Calculated properties

AlTi6O3 (10-11) (#194) / DFT-r2SCAN / surface energy 2.1 J/m2
Cu2MgSiTe3S (110) (#8) / r2SCAN+rVV10 / surface energy 0.5 J/m2
CsY3F10 (#225) / DFT-r2SCAN / volume 14 Å³ per atom
YNbN2 (10-11) (#194) / DFT-r2SCAN / electron work function 3.1 eV
Ni4Zn2AlGe (112) (#123), without spin polarization / DFT-PBEsol / surface energy 1.5 J/m2
Hf3NbC3N (Pm-3m) / DFT-r2SCAN / shear elastic modulus 205 GPa / E-modulus 491 GPa
LaCuTe2 (#14) / r2SCAN+rVV10 / volume 28 Å³ per atom
MnPd15PS15 (#1) / DFT-r2SCAN / volume 17 Å³ per atom
CsAlSi3As4 (#3) / DFT-r2SCAN / magnetization M 0.0 μB per atom
YSc2AlO6 (#36) / DFT-r2SCAN / E_form -3.7 eV per atom
Ba3Si2O7 (#15) / DFT-r2SCAN / shear elastic modulus 29 GPa / E-modulus 76 GPa
CuV3O9 (100) (#15) / DFT-r2SCAN / NH3 adsorption energy at a metal or metalloid cation site -1.76 eV
GeSi (Pnma) / DFT-HSE06 / calculated energy band gap 0.8 eV [experiment: Si0.5Ge0.5 (alloy, amorphous): optical gap = 1.43 eV (film, hydrogenated a-Si,Ge:H, about 50 at.% Ge, magnetron sputtered, Tauc plot)]
Li2Be8C3N2 (#166) / DFT-HSE06 / calculated energy band gap 2.1 eV
Cs2CuNbTe4 (#70) / DFT-HSE06 / calculated direct band gap 1.83 eV / calculated band gap including spin-orbit coupling 1.40 eV
CsPdRh2Te6 (#162) / DFT-r2SCAN / shear elastic modulus 14 GPa / E-modulus 37 GPa
Ti4VO8 (P1) / r2SCAN+U / E_form -2.9 eV per atom
MnFeSnSb2(PO4)6 (#146) / r2SCAN+U / calculated energy band gap 1.1 eV
Nb7C6 (C2/m) / DFT-r2SCAN / volume 12 Å³ per atom
V9O23 (Pmmn) / r2SCAN+U / E_form -2.2 eV per atom
MoSi2O7 (#46) / r2SCAN+U / ρ_calc 2.89 g/cm³ / formation energy ΔE_cp relative to the most competing phases 43 meV atom⁻¹
NaCu3Zr2O6 (C2/m) / the study of doping limits (r2SCAN, against HSE06's band edges) / n-type Fermi-level limit below E_C 1.92 eV
germanium(IV) nitride (#220) / DFT-r2SCAN / calculated energy band gap 2.3 eV
Sc2FeGe2 (#12) / DFT-r2SCAN / magnetization M 0.0 μB per atom
Ca2YRe2Co2Si4 (#119) / DFT-r2SCAN / compression modulus 75 GPa
Hf9Ga2C6 (#162) / DFT-r2SCAN / magnetization M 0.0 μB per atom
Ba3Y2O5 (#139) / r2SCAN+rVV10 (remark: the magnetic order is undecided) / magnetization M 0.2 μB per atom
Sn3SiS8 (#12) / r2SCAN+rVV10 / compression modulus 32 GPa
pyrochlore yttrium zirconate (211), against: GaAs / HSE06, as a correction to r2SCAN (remark: a learned potential puts a cut that couldn't be used 0.30 J/m² lower) / HSE06-calculated ionization energy (IE) 5.82 eV / HSE06 electron affinity 1.40 eV
La2GaAlO6 (#148) / TASK / calculated TASK lowest direct band gap minus fundamental band gap 0.09 eV
Nd2LuPt2 (#148) / DFT-r2SCAN (remark: 4f levels left out) / calculated energy band gap 0.0 eV
In8Ga24BiP31 (R3m) / r2SCANh / volume 22 Å³ per atom